Calculated properties

Task: estimate the DFT-r2SCAN result for Zn6S2TeSe3 in P1 (+1.5% uniaxial strain along [001]).
Answer: lowest q = 0 optical phonon frequency ν_opt (minus sign if imaginary) 56.77 cm-1, mean electronic dielectric constant ε∞ 6.381 and long-wavelength index of refraction (isotropic average) 2.526

Task: estimate the SOGGA11 result for NbPt2 in Immm (+1.6% biaxial strain in the (001) plane, other dimensions held).
Answer: lowest q = 0 optical phonon frequency ν_opt (minus sign if imaginary) 92.61 cm-1

Q: What does PBEsol0+SOC give for ordered Mg0.2Cd0.8O in I-4 (-1.5% uniaxial strain along [001])?
A: The lowest q = 0 optical phonon frequency ν_opt (minus sign if imaginary) is 86.28 cm-1.

Q: What does DFT-r2SCAN give for Cu2InGaS4 in I-4 (on the lattice of Cu2InGaSe4)?
A: The lowest q = 0 optical phonon frequency ν_opt (minus sign if imaginary) is 79.05 cm-1, the mean electronic dielectric constant ε∞ is 5.430 and the long-wavelength index of refraction (isotropic average) is 2.330.